TeCl₄ [P4₁2₁2] by r2SCAN+rVV10 => formation energy -0.76 eV per atom [lab value: TeCl4 (C2/c): formation enthalpy = -323.8 kJ/mol (298.15 K)]
Li6PbSi [R-3m] by DFT-r2SCAN => formation energy -0.29 eV per atom
LiRhH [P4/mmm] by vdW-DF-cx => formation energy -0.17 eV per atom
In₂(NO₂)Cl₅ [Amm2] by rev-vdW-DF2 => formation energy -0.98 eV per atom
Na2PbPoSe4 [Cmmm] by r2SCAN+rVV10 => formation energy -0.70 eV per atom
Sr₅Ga₅Si₃H₂ [R3m] by DFT-r2SCAN => formation energy -0.56 eV per atom
TlBi [Pm-3m] by DFT-r2SCAN => formation energy 0.12 eV per atom
RbBa2SbO [P4/mmm] by r2SCAN+rVV10 => formation energy -1.70 eV per atom
Sc₂NF₂ [P-3m1] by DFT-PBE => formation energy -2.87 eV per atom
HfH [P-3m1] by DFT-PBEsol => formation energy -0.37 eV per atom
Pb₂CuIn₃S₇ [P-1], without spin polarization by DFT-r2SCAN => formation energy -0.64 eV per atom
Na₂H(OH) [Pmmn] by r2SCAN+rVV10 => formation energy -0.96 eV per atom
CaY₂CBr₄ [P-3m1] by DFT-r2SCAN => formation energy -1.79 eV per atom
Cs₃AsO₄ [Cm] by DFT-r2SCAN => formation energy -1.82 eV per atom [lab value: Cs3AsO4 (phase not stated): formation enthalpy = -1668.5 kJ/mol (298.15 K)]
InTeCl [Pmmn] by DFT-PBE => formation energy -0.58 eV per atom
BiCl2 [Ccce] by r2SCAN+D4 => formation energy -1.00 eV per atom